Within r2SCAN+rVV10, a single Co adatom on Mo(110) with Ni in a quarter of its top layer (remark: the added element's arrangement is assumed) is found to have a shortest distance to an Ni atom at the most stable adsorption site of 2.29 Å, an elevation above the unadsorbed surface's outermost atom at the energetically lowest site of 1.47 Å, a Bader charge at the preferred adsorption site of -0.18 e and an adatom local spin magnetic moment, magnitude, by Hirshfeld analysis at the energetically most favourable site of 2.00 μB.
Within rev-vdW-DF2, one tin atom on an unsupported 1H-phase TaS₂ monolayer with one sulfur vacancy on the upper side (initial adsorption site, atom arriving from below) is found to have an electrons lost by Sn according to Bader charge analysis of 0.96 e, a Hirshfeld spin population of Sn, N↑ − N↓ of 0.00 μB, a total magnetization of 0 μB, a minimum Sn–S distance of 2.60 Å and a minimum Sn–Ta distance of 3.18 Å.
the gas-phase reaction MoCl5 + SiH(OSiH3)3 → MoHCl4 + SiCl(OSiH3)3 (second reactant: a molecular model of a hydride; surface modeled: silica) was studied in CCSD(T)//ωB97X-D3(BJ) (remark: not checked against measurements), where its ΔHr(T = 298 K) equals -48.6 kJ mol⁻¹.
An O atom (bonded to 3 In and 1 Zn at 1.92 to 2.32 Å) in InGaZnO₄ in the amorphous state (quenched structure 2, no defects) was studied in r2SCAN with semicore states (remark: such values missed their lab check; a learned potential made the glass), where its oxygen-17 quadrupolar coupling C_Q equals 4.89 MHz.
the reaction CCHC(C)CH(C)O* → CCHC(C)CHC* + O* on Ru(10-11) was studied in optB88-vdW//rev-vdW-DF2 (remark: not checked against measurements), where its ΔE_rxn (species adsorbed separately) equals -1.68 eV.
The reaction Si-H* + HfCp(NMe2)3 → Si-NMe2* + HfH(C5H5)(NMe2)2 (HfCp(NMe2)3 = (cyclopentadienyl)tris(dimethylamido)hafnium) on Si(100)-(2×1):H with one H per dimer atom (slab cell with a surface area of 1.18 nm²) was studied in ωB97M-V//r2SCAN+rVV10 (remark: r2SCAN+rVV10 missed its lab check on barriers; a lower path may exist), where its transition-state energy relative to the adsorbed state equals 1.12 eV and its ΔETS (vs. separated reactants) equals 0.31 eV.
N2 adsorbed on bare Si0.5Ge0.5(100), with buckled dimers (p(2×2)) (coverage 0.82 per nm², intact) was studied in r2SCAN+rVV10 (remark: this method missed its lab check; one random arrangement of the alloy), where its adsorption energy E_ads (negative = exothermic) equals -0.23 eV.
oxygen vacancy in 2:1:2 amorphous In-Ga-Zn oxide (In:Ga:Zn cation ratio) (number of atoms: 161, sample index: 4) was studied in HISS + transition-state theory with r2SCAN prefactors (remark: a learned potential made the glass; not checked against measurements; corrected for the glass's own relaxation), where its activation energy of the defect diffusion coefficient, charge +2, 100–400 °C equals 1.62 eV and its log10 of the Arrhenius prefactor of the diffusivity in cm²/s for charge +2 between 100 and 400 °C equals -1.6.
The surface step with line direction [010] on the (100) plane of TiN (titanium nitride) in Fm3̄m (obtained from the unreconstructed stepped (601) surface with single-layer steps and 12.6 Å terraces) was studied in LDA on rescaled PBEsol geometries (remark: the same calculation in r2SCAN+rVV10 missed its lab check), where its E_step per period along the step equals 1064 meV and its formation energy per unit length of step edge equals 254.4 meV/Å.
the gas-phase reaction Al(CH3)3 + cyclo[OSiH2OSiH2] → Al(OSiH2OSiH2CH3)(CH3)2 (second reactant: a molecular model of a siloxane ring of two Si; surface modeled: silica) was studied in ωB97X-D3(BJ) (remark: the new group bends back onto the metal, which a surface may not allow), where its internuclear distance R(Al-C) of the ruptured bond in the reaction product equals 3.88 Å, its product Mayer bond order for the broken aluminum–carbon bond equals 0.00, its interatomic distance R(Al-O) of the newly created bond in the product equals 1.73 Å, its Mayer bond order (MBO) of the newly formed Al–O bond in the product equals 1.00, its interatomic distance R(Si-C) of the newly created bond in the product equals 1.85 Å and its Mayer bond order (MBO) of the newly formed Si–C bond in the product equals 1.15.
surface decomposition of SiH₂Br₂* to SiHBr₂* + H* on the Si termination of TaSi₂(101̄2) was studied in r2SCAN+rVV10//rev-vdW-DF2 (remark: the same calculation in rev-vdW-DF2 missed its lab check; it probably has a faster way to split), where its activation barrier relative to the adsorbed reactant equals 0.03 eV and its transition-state energy relative to the gas-phase reactant equals -0.97 eV.
Within RPBE//rev-vdW-DF2, the reaction Si2* → 2 Si* on Co/Si-terminated CoSi(100) (remark: the saddle has no imaginary mode on a rigid slab; the top lies below the separated reactants or products) is found to have an activation barrier relative to the adsorbed reactant of 0.30 eV.